Calculated properties

## TaWV2Ge2 (space group P4mm)
mBEEF results
remark: doubtful: the cell and its end members may not have kept one structure
E_mix (ref. TaVGe and WVGe, both P4/nmm): 4.737 meV per atom